PBE0-D3(BJ)//ωB97X-D3(BJ) run on the gas-phase dissociative ionization e⁻ + HfCl3(NiPr2) → HfCl2(NiPr2) + Cl⁺ + 2 e⁻ (remark: not checked against measurements) finished: thermochemical threshold energy at 0 K = 18.31 eV
HSE06 run on diamond cubic Si (Fd-3m), interstitial vanadium (V, which isn't a vacancy), charge +2, spin 3/2, about Td symmetry, nucleus: Si with 4 Si at 2.35 to 2.36 Å, 6.09 Å from the atom with the most spin, mean of 24 alike (remark: the isotropic part lacks core polarization) finished: principal ²⁹Si hyperfine value (smallest in size) = -0.39 MHz, principal ²⁹Si hyperfine value (middle in size) = -0.49 MHz, principal ²⁹Si hyperfine value (largest in size) = -0.79 MHz
rev-vdW-DF2 run on vanadium on Mo's site beside an adatom of H in free-standing monolayer 2H-MoTe2 (remark: the same atoms are lower as another defect; a lower bound, as the guest's own compounds aren't counted; not checked against measurements) finished: formation energy when neutral (Mo-rich, with V from bcc V and H from H2 gas) = 0.63 eV, formation energy when neutral (Te-rich, with V from bcc V and H from H2 gas) = 0.10 eV
LAK on r2SCAN geometries run on amorphous InGaZnO4 (cooled at 3 K/ps), Zn atom (bonded to 5 O; 2.66 Å from the defect) at interstitial H (charge +1; as a hydroxyl; nearest metals Zn at 2.3 Å, Ga at 2.4 Å, Zn at 2.4 Å, In at 2.6 Å and Zn at 2.7 Å) (remark: such values missed their lab check; a learned potential made the glass) finished: quadrupole coupling C_Q of ⁶⁷Zn = -15.7 MHz
optB88-vdW on rev-vdW-DF2 geometries run on bare Cu(111), ordered monolayer of the phosphonic acid C10H6F17O3P (R-PO(OH)2 → RPO3H* + ½ H2, R = 1H,1H,2H,2H-perfluorodecyl), 3.64 molecules per nm², 2 per cell (remark: not checked against measurements) finished: reaction energy per molecule (from the uncoated surface and the gas, negative if favourable) = -2.59 eV
ωB97M-V/SMD//B3LYP-D4 run on first transition state of Ge-Si bond breaking in the wet etching of SiGe by aqueous NH₂O⁻ (cluster model Ge(SiH₃)(OH)₂-SiH₃), 3 further explicit waters, etchant at 1 mol/L, associative path; at this point: Ge-O forms and H transfer finished: Ge-Si Wiberg bond order (bond to the leaving group) = 0.94, intrinsic atomic orbital charge on the central Ge = 0.85 e, intrinsic atomic orbital charge on the leaving Si = 0.40 e, Ge-O Wiberg bond order (forming bond) = 0.05
HSE06 on r2SCAN+rVV10 geometries run on wurtzite-phase ZnO, (0001) film strained biaxially by -1%, single-domain switching through the nonpolar layered hexagonal structure (remark: not checked against measurements) finished: switching barrier = 344.3 meV per formula unit
r2SCAN+rVV10 run on Ru(0001), with a quarter layer of O in hcp hollows (2×2), C atom (in CH3; bonded to 3 H, and to Ru of the surface; one of 2 alike) of reacted GaMe3 (split into CH3Ga (on Ru) and 2 × CH3 (on Ru)), coverage 0.99 per nm² (remark: other products may be lower) finished: bond length C-H = 1.09 Å, bond length C-Ru (to the surface) = 2.14 Å, height above the adsorbate-free surface's top heavy atom = 1.0 Å